Computed values

triclinic Nb<sub>16</sub>Hf<sub>2</sub>C<sub>15</sub> (P1, triclinic), far pair; HSE12; density of states within about 0.4 eV of the Fermi level: 0.239 states/eV per atom
orthorhombic AlRbS<sub>2</sub> (Ama2, orthorhombic); PBEsol; formation energy: -1.30 eV per atom
tetragonal Ga<sub>7</sub>PdY<sub>2</sub> (P-4m2, tetragonal), Cd at the Ga position (site 2 of 5), 1 in 28; rev-vdW-DF2 (remark: doubtful: it includes the strain energy of another functional's geometry); substitution energy: 0.05 eV
monoclinic ordered HfSe<sub>1.5</sub>Te<sub>0.5</sub> (C2/m, monoclinic), neutral Se vacancy (site 2 of 3), 24-atom cell, from the pure elements; MACE-MPA-0 (machine-learned potential) (remark: doubtful: it includes the strain energy of another functional's geometry); formation energy: 3.37 eV
tetragonal Zn<sub>2</sub>OSe (I-42d, tetragonal); HSE06; lattice constant a: 5.141 Å; lattice constant c: 10.12 Å; density: 5.607 g/cm³; mean distance to the nearest neighbour: 2.128 Å; shortest distance between two atoms: 2.020 Å
(100) orthorhombic Pb<sub>3</sub>S<sub>2</sub>Se surface (Immm, orthorhombic), 4.2 Å film; PBEsol; electron affinity: 3.17 eV
(110) monoclinic MoYN<sub>3</sub> surface (P2<sub>1</sub>/m, monoclinic), 11.9 Å film; HSE06; surface energy: 0.89 J/m²
SnNi<sub>2</sub>Y<sub>2</sub>, film, in (100) orientation,, about 7 Å thick (on the ordered crystal's own axes), with Pt for the outermost Ni; vdW-DF-C09; density of states within about 0.2 eV of the Fermi level: 0.599 states/eV per atom
orthorhombic GaIn<sub>2</sub>Ba (Amm2, orthorhombic); r²SCAN+SOC (remark: doubtful: it includes the strain energy of another functional's geometry); formation energy: -0.44 eV per atom
rhombohedral Au<sub>6</sub>SrGe (R-3m, rhombohedral); r2SCAN; volume: 22.1 Å³ per atom
Cd2ZnSSe2 (P3m1), neutral Se vacancy (site 2 of 4), 36-atom cell, from the pure elements; HSE06 (remark: doubtful: it includes the strain energy of another functional's geometry); formation energy: 2.72 eV
tetragonal Sn<sub>2</sub>PdSc<sub>3</sub> (P4/mmm, tetragonal); r2SCAN; bulk modulus: 85 GPa
Cd4AtCl7 (P1); optPBE-vdW (remark: doubtful: it includes the strain energy of another functional's geometry); formation energy: -1.12 eV per atom
(11-20) rhombohedral HgCaBr<sub>2</sub> surface (R-3m, rhombohedral), 6.2 Å film; LDA; electron affinity: 2.59 eV
triclinic Al<sub>3</sub>NiY<sub>3</sub> (P-1, triclinic), Co at the Ni position, 1 in 4; vdW-DF2; density of states within about 0.4 eV of the Fermi level: 0.917 states/eV per atom
Ga<sub>2</sub>AuBa, film, in (001) orientation,, about 14 Å thick (on the ordered crystal's own axes); PBEsol; work function: 3.31 eV
AmCl3 (P63/m); HSE03; largest spin moment on one atom: 5.786 μB
Nb2PdAl3 (P63/mmc); LDA; density of states within about 0.4 eV of the Fermi level: 0.453 states/eV per atom
Ca8PtIn2 (C2/m); PBEsol; density of states within about 0.4 eV of the Fermi level: 0.754 states/eV per atom; shear modulus (Hill average): 15.21 GPa; Young's modulus (Hill average): 38.99 GPa; Poisson's ratio (Hill average): 0.282; longitudinal speed of sound in a polycrystal: 3.678 km/s; transverse speed of sound in a polycrystal: 2.027 km/s
AuCuSn2 (P-3m1), (10-10) surface, 7.3 Å film; HSE06; density of states within about 0.2 eV of the Fermi level: 0.437 states/eV per atom
tetragonal Al<sub>2</sub>ZnNi<sub>2</sub> (P4/mbm, tetragonal); HSE06; elastic constant C33: 208.7 GPa; elastic constant C44: 97.59 GPa; Poisson's ratio (Hill average): 0.259
Zn<sub>2</sub>Cd<sub>3</sub>MgS<sub>6</sub>, film, in (10-10) orientation,, about 12 Å thick ({11-20} on the underlying hexagonal axes), with Se for the outermost S; r2SCAN; ionization energy: 6.38 eV
orthorhombic NiV (Pnma, orthorhombic), Ti at the vanadium position (10-fold site), 1 in 16; r²SCAN+SOC (remark: doubtful: it includes the strain energy of another functional's geometry); substitution energy: -0.60 eV
(100) orthorhombic MoHfGe surface (Pnma, orthorhombic), 13.9 Å film; HSE12s; theoretical band gap: 0.00 eV
orthorhombic ordered SrMn<sub>2</sub>Si<sub>0.5</sub>Ge<sub>1.5</sub> (Amm2, orthorhombic); r2SCAN; density: 5.175 g/cm³; mean distance to the nearest neighbour: 2.709 Å; lattice constant a: 6.111 Å; lattice constant b: 6.108 Å; lattice constant c: 11.02 Å; mean distance from Ge to its 4 nearest neighbours: 2.579 Å
orthorhombic ordered PbS<sub>0.75</sub>Se<sub>0.25</sub> (Fmm2, orthorhombic), neutral Se-on-Pb antisite (next to 4 S and 2 Se), 32-atom cell; r2SCAN; mean outward shift of the defect site's first shell of neighbours: -0.109 Å; largest shift of a host atom: 0.376 Å
monoclinic Pt<sub>7</sub>Nb (C2/m, monoclinic), neutral H interstitial, 32-atom cell, Pt-rich; PBEsol; formation energy: 0.40 eV
(001) monoclinic WBaO<sub>4</sub> surface (P2<sub>1</sub>/m, monoclinic), 21.8 Å film; SOGGA; theoretical band gap: 2.50 eV
(11-20) trigonal AuPt<sub>2</sub>Sr<sub>6</sub> surface (P-31m, trigonal), 11.1 Å film; r2SCAN; mean distance to the nearest neighbour: 2.972 Å; distance between the film's outermost nuclei: 9.801 Å; shortest distance between two atoms: 2.897 Å
monoclinic Al<sub>7</sub>Cu<sub>2</sub>Y<sub>2</sub>La (C2/m, monoclinic), neutral native Cu interstitial, 36-atom cell; vdW-DF; density of states within about 0.4 eV of the Fermi level: 0.382 states/eV per atom
monoclinic AuCuAg<sub>5</sub> (P2/m, monoclinic); PET-OMat-S (machine-learned potential); bulk modulus: 97 GPa
ZrNi5B2 (Immm), (010) surface, 15.2 Å film; PET-OMat-S (machine-learned potential); surface energy: 2.30 J/m²